First-principles data

[r²SCAN] YRh2Ir in R-3m: reflectance (450 nm) = 60 %, reflectance (550 nm) = 60 %, reflectance (633 nm) = 66 %, reflectance (650 nm) = 68 %
[r2SCAN+U+rVV10] Cl4 Co1 Cu1 Rb1 in P2_1/m, No. 11: hole mass (along b) = 3.2 m_e, hole mass (at 2° from a) = 42 m_e
[r2SCAN+rVV10] Ce1 Co1 K1 Se3 in Cmcm, No. 63: volume = 27 Å³ per atom
[r2SCAN+U] Mn1 Nb1 O4 in C2/m, No. 12: mean electron effective mass = 1.20 electron masses
[r²SCAN] Ir3 Sc4 Zn1 in I4/mmm, No. 139 (remark: metallic, and in good metals electrons carry most of the heat): bulk over shear modulus = 2.35, longitudinal sound speed = 4.84 km/s, transverse sound speed = 2.52 km/s, mean sound speed = 2.82 km/s, Debye temperature = 327 K, minimum lattice thermal conductivity = 0.83 W/(m K)
[r²SCAN] Mg6FeVO8 in Cmmm: Curie Weiss temperature = -332 K
[r²SCAN] S5 Se1 Y6 in C2/m, No. 12: reflectance (450 nm) = 39 %, reflectance (550 nm) = 71 %, reflectance (633 nm) = 80 %, reflectance (650 nm) = 81 %
[r2SCAN+rVV10] Gd1 Se6 Tl9 in I4/m, No. 87: field gradient Vzz (Gd) = -6.91 ×10²¹ V/m², field gradient's asymmetry (Gd) = 0.00, quadrupole coupling size (Gd) = 212 MHz, highest NQR line (Gd) = 106 MHz